triclinic HfTiZr2O8 (P-1, triclinic) | DFT (PBEsol) (remark: doubtful: the cell and its end members may not have kept one structure) | excess enthalpy over a mechanical mixture of P21/c HfZrO4 and P21/c TiZrO4: 8.172 meV/atom